Simulation summary

Nb2 O8 Ru1 W1(010) surface in No. 65, 3.4 Å film | r²SCAN+rVV10 (remark: doubtful: a missing or small moment may come from starting with too little spin, or none) | work function Φ 6.63 eV
Al1 K2 Na1 P2 in No. 72 | HSE06 | theoretical widest band gap in the vicinity of the Fermi level 2.373 eV | theoretical E_LUMO − E_HOMO 2.373 eV
Mo1 Ti5(110) surface in No. 2, 5.3 Å film | r²SCAN+SOC | γ_surf 2.35 J/m2
Mn1 O8 Sc2 Te1 in No. 65, neutral vacancy on the Sc sublattice (VSc), 24-atom cell | DD-PBE0 | theoretical E_LUMO − E_HOMO 0.956 eV | total spin moment per cell 3 μ_B | maximum spin magnetic moment on a single atom 2.416 μ_B
Y5Si3 in P63/mcm, Co substituting for Si, 1 in 12 | r²SCAN | DOS near EF (about ±0.4 eV) 0.628 states/eV per atom
Ga1 Pd9 Sn2 in No. 123, Zn substitutional on Pd (ZnPd) (site 4 of 4), 5.56% Zn | HSE06 | DOS near EF (about ±0.4 eV) 0.179 states/eV per atom
Bi3 Sc1 Se6(010) surface in No. 11, 6.0 Å film | LDA | ionization potential 5.24 eV
Cs2 Pb2 S1 Te2(010) surface in No. 12, 5.2 Å film | PBEsol | ionization potential 3.51 eV
Au4 Cs1 Rb3(10-10) surface in No. 166, 8.3 Å film | r²SCAN | γ_surf 0.23 J/m2
In5P2As3 in F222, S substituting for As (site 2 of 2), 1 in 9 | LDA (remark: doubtful: it includes the strain energy of another functional's geometry) | substitution energy -0.15 eV
Cl6 Nb1 Rb1(11-20) surface in No. 148, 9.4 Å film | r²SCAN | theoretical energy gap 2.63 eV
Au2 Rh1 Sc1(100) surface in No. 139, 7.8 Å film | HSE06 (remark: doubtful: it includes the strain energy of another functional's geometry) | γ_surf 1.67 J/m2